Task: estimate the r2SCAN+rVV10 shifted to the HSE06 gap result for C30H30CoN4O10 [P-1].
Answer: n(589 nm) at 35° from the a axis 1.60, index of refraction at 44° to the b-axis for a wavelength of 589 nm 1.88 and principal index of refraction at λ = 589 nm with vibration direction 46° from c 2.24

Q: What does r2SCAN shifted to the HSE06 gap give for Ag2BAsS4 [Pmn21]?
A: The a-axis refractive index at 589 nm is 4.55, the index of refraction along b at a wavelength of 589 nm is 2.85 and the refractive index for 589 nm light polarised parallel to the c-axis is 3.27.

Task: estimate the r2SCAN shifted to the HSE06 gap + SOC result for intermetallic Cs4Hg2PbSn [Amm2].
Answer: a-axis refractive index at 589 nm 3.23, index of refraction along b at a wavelength of 589 nm 2.52 and refractive index for 589 nm light polarised parallel to the c-axis 3.86

Task: estimate the r2SCAN shifted to the HSE06 gap result for KPO2F2 [Pnma].
Answer: a-axis refractive index at 589 nm 1.43, index of refraction along b at a wavelength of 589 nm 1.48 and refractive index for 589 nm light polarised parallel to the c-axis 1.44